## NbPt [Pmma], uniaxial strain ε = -1.6% along [001]
HSE06 results
lowest zone-center optical phonon frequency (negative if imaginary): 78.01 cm-1

## GdCuOSe [P4/nmm], uniaxial strain ε = +1.5% along [100]
HSE06 results
maximum local spin moment: 6.931 μ_B
energy difference ΔE with respect to the unstrained lattice: 1.738 meV per atom
stress along the uniaxial loading direction (positive for tension): 2.188 GPa

## Be3ZnSe4 [P-43m], +1% biaxial strain in the (110) plane
r2SCAN+D4 results
energy difference ΔE with respect to the unstrained lattice: 1.880 meV per atom
half-trace of the in-plane stress tensor (compression negative): 1.621 GPa

## Pt6Zn2N [Fm-3m], at the lattice parameters of Ni6Zn2N
HISS results
density of states within about 0.2 eV of the Fermi energy: 0.362 states/eV per atom

## Fe2Se3 [R-3c]
PET-OMat-S (machine-learned potential) results
remark: without LO-TO splitting
highest phonon wavenumber at q = 0 (without LO–TO splitting): 279 cm-1

## NbVRuC [P-6m2]
optB88-vdW results
cell volume per atom: 12.8 Å^3/atom

## NaCl-type cadmium selenide, +1% (001) biaxial strain
HSE12 results
lowest zone-center optical phonon frequency (negative if imaginary): 64.00 cm-1

## copper(I) dicyanamide [Cmcm], +2% (010) biaxial strain
LDA results
remark: doubtful: it relaxed to a cell whose proportions differ from the given one's by over 8%
lowest zone-center optical phonon frequency (negative if imaginary): 15.48 cm-1